Simulation summary

Compound, Theory, Surface formation energy [J/m^2], Δμ at which the surface clears [eV], avg. surface stress [N/m], Distance in Δμ to the closest phase boundary [eV], seg. energy [eV]
Ge in +2% strained Si(001) in the presence of As (Δμ = −0.1 eV), DFT-r2SCAN, 0.589, -0.917, 1.98, 0.79, -0.0231